{"compound": "Sr3CuAg2As3", "space_group": "R32", "system": "at 2 GPa", "method": "HSE", "electronic density of states near the Fermi level (within about 0.2 eV) [states/eV per atom]": 0.055}
{"compound": "AgCu2InS4", "space_group": "I-42m", "method": "BEEF-vdW", "electronic density of states near the Fermi level (within about 0.2 eV) [states/eV per atom]": 0.775}
{"compound": "PbPt2Sc", "space_group": "Fm-3m", "method": "LDA", "electronic density of states near the Fermi level (within about 0.2 eV) [states/eV per atom]": 0.510, "mean carrier speed at the Fermi energy [10⁵ m/s]": 6.819, "elastic stiffness constant C11 [GPa]": 140.6, "elastic stiffness constant C12 [GPa]": 153.3, "elastic stiffness constant C44 [GPa]": 43.06}
{"compound": "NbW2S4", "space_group": "C2/m", "method": "GGA-PBEsol", "electronic density of states near the Fermi level (within about 0.2 eV) [states/eV per atom]": 0.465}
{"compound": "NbSi4C2Ge3", "space_group": "Imm2", "method": "GFN1-xTB (tight binding)", "electronic density of states near the Fermi level (within about 0.2 eV) [states/eV per atom]": 0.805}
{"compound": "SbTaTi2", "space_group": "P4/mmm", "system": "fixed Ti2TaBi cell", "method": "HSE", "electronic density of states near the Fermi level (within about 0.2 eV) [states/eV per atom]": 0.565}
{"compound": "ordered In0.5Ga0.5Bi", "space_group": "I-42d", "method": "r²SCAN", "electronic density of states near the Fermi level (within about 0.2 eV) [states/eV per atom]": 0.046}
{"compound": "TaNbN", "space_group": "P-3m1", "method": "GGA-PBEsol", "electronic density of states near the Fermi level (within about 0.2 eV) [states/eV per atom]": 0.386, "G_VRH [GPa]": 127.6, "Hill-averaged Young's modulus [GPa]": 330.6, "elastic stiffness constant C11 [GPa]": 457.5, "elastic stiffness constant C12 [GPa]": 132.5, "elastic stiffness constant C13 [GPa]": 199.6}
{"compound": "IrO2", "space_group": "P42/mnm", "system": "+1% uniaxial strain along [100]", "method": "OFR2", "electronic density of states near the Fermi level (within about 0.2 eV) [states/eV per atom]": 0.500, "strain energy per atom [meV per atom]": 0.283, "uniaxial stress (tension positive) [GPa]": 0.876}
{"compound": "IrRuY", "space_group": "Imma", "method": "GGA-PBEsol", "electronic density of states near the Fermi level (within about 0.2 eV) [states/eV per atom]": 0.953, "G_VRH [GPa]": 64.01, "Hill-averaged Young's modulus [GPa]": 173.7, "Voigt-Reuss-Hill Poisson ratio ν_VRH": 0.356, "speed of sound (longitudinal, polycrystalline) [km/s]": 4.856, "transverse acoustic velocity vT in polycrystalline form [km/s]": 2.293}
{"compound": "BaSr2Zn", "space_group": "I4/mmm", "method": "HISS", "electronic density of states near the Fermi level (within about 0.2 eV) [states/eV per atom]": 0.894}
{"compound": "Cr4N", "space_group": "Cmmm", "system": "at p = 7.5 GPa", "method": "GGA-PBEsol", "electronic density of states near the Fermi level (within about 0.2 eV) [states/eV per atom]": 1.022}
{"compound": "AuGaNi2", "space_group": "P4/mmm", "method": "GGA-PBEsol", "remark": "doubtful: the average over energy may be far from the value at the Fermi level itself, and can even change the other way", "electronic density of states near the Fermi level (within about 0.2 eV) [states/eV per atom]": 0.485}
{"compound": "Cu2LaMg2", "space_group": "I4/mmm", "method": "HSE03", "electronic density of states near the Fermi level (within about 0.2 eV) [states/eV per atom]": 0.640}
{"compound": "Al2Pt3Sr", "space_group": "P6/mmm", "method": "GGA-PBEsol", "electronic density of states near the Fermi level (within about 0.2 eV) [states/eV per atom]": 0.279, "isotropically averaged Drude plasma energy [eV]": 5.436, "free-carrier plasma energy in the c direction [eV]": 8.265, "orientation-averaged ρλ product [10⁻¹⁶ Ω m²]": 15.85, "ρλ figure of merit for basal-plane transport [10⁻¹⁶ Ω m²]": 35.67, "product of resistivity and electron mean free path along the c direction [10⁻¹⁶ Ω m²]": 7.506}
{"compound": "S2Ta3", "space_group": "I4/mmm", "method": "rVV10", "electronic density of states near the Fermi level (within about 0.2 eV) [states/eV per atom]": 0.462, "G_VRH [GPa]": 53.38, "Hill-averaged Young's modulus [GPa]": 130.8, "elastic stiffness constant C11 [GPa]": 300.6, "elastic stiffness constant C12 [GPa]": 99.18, "elastic stiffness constant C13 [GPa]": 20.88}
{"compound": "AuPd2", "space_group": "Immm", "method": "HSE", "electronic density of states near the Fermi level (within about 0.2 eV) [states/eV per atom]": 0.906, "mean carrier speed at the Fermi energy [10⁵ m/s]": 3.714}
{"compound": "PdCuGa2", "space_group": "P4/mmm", "method": "r²SCAN", "electronic density of states near the Fermi level (within about 0.2 eV) [states/eV per atom]": 0.210, "mean carrier speed at the Fermi energy [10⁵ m/s]": 11.33, "isotropically averaged Drude plasma energy [eV]": 7.600, "ħω_p,ab [eV]": 7.505, "free-carrier plasma energy in the c direction [eV]": 7.785, "orientation-averaged ρλ product [10⁻¹⁶ Ω m²]": 10.56}
{"compound": "AlRu5", "space_group": "P-62m", "method": "HSE12s", "electronic density of states near the Fermi level (within about 0.2 eV) [states/eV per atom]": 0.923}
{"compound": "AgPdZn3", "space_group": "C2/c", "system": "fixed Ni3PdAg cell", "method": "r2SCAN+rVV10", "electronic density of states near the Fermi level (within about 0.2 eV) [states/eV per atom]": 0.259}
{"compound": "In2SnSTe2", "space_group": "P3m1", "method": "rev-vdW-DF2", "electronic density of states near the Fermi level (within about 0.2 eV) [states/eV per atom]": 0.316}
{"compound": "Au3Mn2", "space_group": "I4/mmm", "method": "PBEsol+SOC", "remark": "not the ground state", "electronic density of states near the Fermi level (within about 0.2 eV) [states/eV per atom]": 0.451, "largest single-site spin moment (m_max) [μ_B]": 3.797, "maximum magnitude of the site-projected orbital moment [μ_B]": 0.035}
{"compound": "Al7Ru", "space_group": "Pmmm", "method": "GGA-PBEsol", "electronic density of states near the Fermi level (within about 0.2 eV) [states/eV per atom]": 0.409, "G_VRH [GPa]": 48.58, "Hill-averaged Young's modulus [GPa]": 127.1, "Voigt-Reuss-Hill Poisson ratio ν_VRH": 0.308, "speed of sound (longitudinal, polycrystalline) [km/s]": 6.657, "transverse acoustic velocity vT in polycrystalline form [km/s]": 3.507}
{"compound": "Al5Pt4Rh", "space_group": "P4/mmm", "system": "fixed RhNi4Al5 cell", "method": "vdW-DF3-opt2", "electronic density of states near the Fermi level (within about 0.2 eV) [states/eV per atom]": 0.370}
{"compound": "Ba2In3Sn", "space_group": "Cm", "method": "r2SCAN+SOC", "electronic density of states near the Fermi level (within about 0.2 eV) [states/eV per atom]": 0.385}
{"compound": "Fe2GdSi2", "space_group": "I4/mmm", "method": "r²SCAN", "electronic density of states near the Fermi level (within about 0.2 eV) [states/eV per atom]": 0.526, "spin polarization near EF [%]": -28.58, "largest single-site spin moment (m_max) [μ_B]": 6.826}
{"compound": "Pt2SiZn2", "space_group": "P-3m1", "method": "GGA-PBEsol", "electronic density of states near the Fermi level (within about 0.2 eV) [states/eV per atom]": 0.306, "G_VRH [GPa]": 46.83, "Hill-averaged Young's modulus [GPa]": 128.6, "elastic stiffness constant C11 [GPa]": 227.8, "elastic stiffness constant C12 [GPa]": 144.2, "elastic stiffness constant C13 [GPa]": 141.9}
{"compound": "ordered Sc2In0.5Al0.5", "space_group": "P-6m2", "method": "LDA", "electronic density of states near the Fermi level (within about 0.2 eV) [states/eV per atom]": 1.386}
{"compound": "Sr2Ni2Si5Ge", "space_group": "Amm2", "method": "r2SCAN+rVV10", "electronic density of states near the Fermi level (within about 0.2 eV) [states/eV per atom]": 0.292}
{"compound": "BIn3N2P2", "space_group": "P-4m2", "system": "+1.5% equibiaxial strain in (001), other strain components zero", "method": "r2SCAN+SOC", "electronic density of states near the Fermi level (within about 0.2 eV) [states/eV per atom]": 0.090, "strain energy per atom [meV per atom]": 5.667, "average in-plane stress (σxx + σyy)/2 (tensile > 0) [GPa]": 3.509}
{"compound": "CrTa2V3", "space_group": "R-3m", "method": "MS-PBEl", "remark": "doubtful: the average over energy may be far from the value at the Fermi level itself, and can even change the other way", "electronic density of states near the Fermi level (within about 0.2 eV) [states/eV per atom]": 0.676}
{"compound": "Ta2WVC4", "space_group": "Pmm2", "method": "HSE", "electronic density of states near the Fermi level (within about 0.2 eV) [states/eV per atom]": 0.550}